First-principles data

We ran vdW-DF-cx on rhombohedral CrMo2VO6 in R3 and found that its electronic density of states near the Fermi level (within about 0.2 eV) is 0.467 states/eV per atom.